Calculated properties

Task: estimate the HSE06 on r²SCAN geometries result for a Zn atom (bonded to 4 O; 2.83 Å from the defect) at an O vacancy (charge +2; the missing O was bonded to 2 In and 1 Zn; nearest metals In at 2.0 Å, In at 2.1 Å, Zn at 2.8 Å, Zn at 3.5 Å and Ga at 3.6 Å) in amorphous InGaZnO4 (remark: such values missed their lab check; a learned potential made the glass; includes a lasting rearrangement of the glass).
Answer: QCC C_Q for Zn-67 15.2 MHz

Task: estimate the HSE06 on r²SCAN geometries result for a Zn atom (bonded to 3 O; to 4 O without the defect; 1.70 Å from the defect) at an O vacancy (charge 0; the missing O was bonded to 1 Ga and 2 Zn; nearest metals Ga at 1.5 Å, Zn at 1.7 Å, Zn at 1.7 Å, Zn at 3.4 Å and Zn at 3.4 Å) in a-InGaZnO (In:Ga:Zn = 1:1:4) (remark: such values missed their lab check; a learned potential made the glass).
Answer: QCC C_Q for Zn-67 -20.9 MHz

Task: estimate the r2SCAN meta-GGA result for a Zn atom (neighbours O at 2.02, 2.03 and 2.06 Å; H at 1.63 Å; nearest metal Zn at 2.97 Å; 1.63 Å from the defect) at interstitial H (charge -1; as H on metal; nearest metals Zn at 1.6 Å, Ga at 1.8 Å, In at 3.0 Å, Zn at 3.5 Å and In at 3.5 Å) in amorphous In-Ga-Zn oxide (In:Ga:Zn = 2:1:2) (remark: such values missed their lab check; a learned potential made the glass; usually not the lowest form at this charge; includes a lasting rearrangement of the glass).
Answer: QCC C_Q for Zn-67 14.8 MHz and asymmetry parameter of the nuclear quadrupole interaction 0.60

Task: estimate the r²SCAN with semicore states result for a Zn atom (bonded to 4 O at 1.92 to 2.04 Å) in amorphous ternary oxide containing gallium and zinc in a mole ratio of 1 to 5 (defect-free, quenched sample 1) (remark: such values missed their lab check; a learned potential made the glass).
Answer: QCC C_Q for Zn-67 18.7 MHz

Q: What does LAK on r²SCAN geometries give for a Zn atom (bonded to 4 O; 3.92 Å from the defect) at an O vacancy holding one H (charge +1; as H on metal; the missing O was bonded to 1 In, 1 Ga and 1 Zn; nearest metals Ga at 1.6 Å, In at 2.1 Å, Zn at 2.4 Å, Zn at 3.2 Å and Zn at 3.3 Å) in a-InGaZnO (In:Ga:Zn = 1:1:2) (remark: such values missed their lab check; a learned potential made the glass; the sign means little, as η is near 1)?
A: The QCC C_Q for Zn-67 is -10.9 MHz.

Task: estimate the LAK on r²SCAN geometries result for a Zn atom (bonded to 5 O at 1.92 to 2.22 Å) in amorphous In-Ga-Zn oxide (In:Ga:Zn = 1:3:6) (defect-free, quenched sample 2) (remark: such values missed their lab check; a learned potential made the glass).
Answer: QCC C_Q for Zn-67 -15.1 MHz

Q: What does r²SCAN with semicore states give for a Zn atom (bonded to 4 O at 1.95 to 2.01 Å) in a-InGaZnO (In:Ga:Zn = 4:2:3) (defect-free, quenched sample 6) (remark: such values missed their lab check; a learned potential made the glass)?
A: The QCC C_Q for Zn-67 is 11.3 MHz.

Task: estimate the LAK on r²SCAN geometries result for a Zn atom (bonded to 4 O at 1.93 to 2.04 Å) (the lower in coupling of 2 such) in amorphous ternary oxide containing indium and zinc in a mole ratio of 1 to 3 (defect-free, quenched sample 4) (remark: such values missed their lab check; a learned potential made the glass).
Answer: QCC C_Q for Zn-67 19.6 MHz

Q: What does HSE06 on r²SCAN geometries give for a Zn atom (bonded to 5 O at 1.94 to 2.15 Å) in amorphous ternary oxide containing gallium and zinc in a mole ratio of 1 to 2 (defect-free, quenched sample 2) (remark: such values missed their lab check; a learned potential made the glass)?
A: The QCC C_Q for Zn-67 is -16.1 MHz.

Q: What does LAK on r²SCAN geometries give for a Zn atom (bonded to 3 O; to 4 O without the defect; 2.66 Å from the defect) at an O vacancy (charge 0; the missing O was bonded to 2 In, 1 Ga and 1 Zn; nearest metals Ga at 1.7 Å, In at 2.1 Å, In at 2.4 Å, Zn at 2.7 Å and Zn at 2.9 Å) in a-InGaZnO (In:Ga:Zn = 2:1:3) (remark: such values missed their lab check; a learned potential made the glass; it may ionize in a larger cell)?
A: The QCC C_Q for Zn-67 is 57.1 MHz.

Q: What does r2SCAN meta-GGA give for a Zn atom (bonded to 5 O; to 4 O without the defect; 2.70 Å from the defect) at interstitial H (charge +1; as a hydroxyl; nearest metals Ga at 2.3 Å, Zn at 2.4 Å, Zn at 2.7 Å, Zn at 2.7 Å and Ga at 3.2 Å) in a-InGaZnO (In:Ga:Zn = 1:3:2) (remark: such values missed their lab check; a learned potential made the glass)?
A: The QCC C_Q for Zn-67 is 14.3 MHz and the asymmetry parameter of the nuclear quadrupole interaction is 0.57.

Task: estimate the HSE06 on r²SCAN geometries result for a Zn atom (bonded to 4 O; 2.91 Å from the defect) at an O vacancy holding one H (charge +1; as H on metal; the missing O was bonded to 3 In and 1 Zn; nearest metals Zn at 1.6 Å, In at 2.1 Å, In at 2.6 Å, Zn at 3.0 Å and In at 3.0 Å) in a-InGaZnO (In:Ga:Zn = 5:1:3) (remark: such values missed their lab check; a learned potential made the glass).
Answer: QCC C_Q for Zn-67 -20.4 MHz